Computed values

Q: What does MACE-MPA-0 (machine-learned potential) give for a neutral missing O atom in rutile hafnium(IV) oxide (24-site supercell, μ_O at the O-rich limit)?
A: The E_f is 6.2 eV.

Q: What does PBE+rVV10L give for the neutral S self-interstitial in CdI2-type hafnium(IV) sulfide (27-site supercell, μ_S at the S-rich limit) (remark: doubtful: it includes the strain energy of another functional's geometry)?
A: The E_f is 1.8 eV.

Task: estimate the PET-OMat-S (machine-learned potential) result for a neutral Yb interstitial in Yb (Fm-3m) (27-atom cell, from the pure elements).
Answer: E_f 2.8 eV

Q: What does MACE-MPA-0 (machine-learned potential) give for a neutral interstitial N atom in anduoite (ruthenium diarsenide) (24-site supercell, μ_Ru at the Ru-rich limit)?
A: The E_f is 2.1 eV.